First-principles data

GaZnAgSe₃ (space group Cm) was studied in LDA, where its average DOS within approximately ±0.2 eV of the Fermi level equals 0.029 states/eV per atom. Within rSCAN, TiSc₂B₆ (space group P6/mmm) is found to have an average DOS within approximately ±0.2 eV of the Fermi level of 0.260 states/eV per atom. Within vdW-DF, Au₅La (space group P4/mmm) is found to have an average DOS within approximately ±0.2 eV of the Fermi level of 0.366 states/eV per atom. Cu₂Na (space group Fd3̄m) was studied in r2SCAN, where its average DOS within approximately ±0.2 eV of the Fermi level equals 0.263 states/eV per atom, its directionally averaged bare plasma frequency equals 5.838 eV and its directionally averaged resistivity–mean free path product equals 12.53 10⁻¹⁶ Ω m². Mg5Li (space group P-62m) (on the lattice of Mg5Zn) was studied in LAK, where its average DOS within approximately ±0.2 eV of the Fermi level equals 0.286 states/eV per atom. Within HSE06, TiMoCo2 (space group Cmmm) is found to have an average DOS within approximately ±0.2 eV of the Fermi level of 0.724 states/eV per atom and a mean magnitude of the group velocity on the Fermi surface of 4.707 10⁵ m/s. BiZnTe (space group Pmn2₁) (fixed NiBiTe cell) was studied in BEEF-vdW (remark: doubtful), where its average DOS within approximately ±0.2 eV of the Fermi level equals 0.434 states/eV per atom. Within PBEsol, PdFe₇ (space group Im3̄m) is found to have an average DOS within approximately ±0.2 eV of the Fermi level of 0.808 states/eV per atom, a spin polarization P close to the Fermi level of -25.39 %, a Hill shear modulus of 84.79 GPa, a Young's modulus (Voigt–Reuss–Hill average) of 221.0 GPa, an elastic modulus C11 of 253.5 GPa and an elastic modulus C12 of 153.8 GPa. Mo₂W (space group P4/mmm) was studied in vdW-DF-C09, where its average DOS within approximately ±0.2 eV of the Fermi level equals 0.542 states/eV per atom. Within r2SCAN+D3(BJ), In₂GaAsBi₂ (space group Imm2) is found to have an average DOS within approximately ±0.2 eV of the Fermi level of 0.064 states/eV per atom. Within vdW-DF-cx, LaYRu4 (space group F-43m) is found to have an average DOS within approximately ±0.2 eV of the Fermi level of 1.283 states/eV per atom. Within r2SCAN+SOC, Zn₂InPdBa (space group I4mm) is found to have an average DOS within approximately ±0.2 eV of the Fermi level of 0.532 states/eV per atom. Al₂Cu (space group Cmcm) was studied in r2SCAN+SOC, where its average DOS within approximately ±0.2 eV of the Fermi level equals 0.331 states/eV per atom. SnSi₃ (space group Cmcm) (-3% biaxial strain parallel to (001), zero out-of-plane strain) was studied in PBEsol, where its average DOS within approximately ±0.2 eV of the Fermi level equals 0.182 states/eV per atom, its E(ε) − E(0) equals 26.14 meV/atom and its average in-plane stress (tensile positive) equals -6.320 GPa. Within AM05, MgBa₃O (space group Pm3̄m) is found to have an average DOS within approximately ±0.2 eV of the Fermi level of 0.935 states/eV per atom, a Hill shear modulus of 11.11 GPa, a Young's modulus (Voigt–Reuss–Hill average) of 29.94 GPa, an elastic modulus C11 of 38.11 GPa, an elastic modulus C12 of 30.22 GPa and an elastic modulus C44 of 21.50 GPa. Within r2SCAN+D3(BJ), Ag₃Au (space group I4/mmm) is found to have an average DOS within approximately ±0.2 eV of the Fermi level of 0.256 states/eV per atom and a mean magnitude of the group velocity on the Fermi surface of 13.46 10⁵ m/s.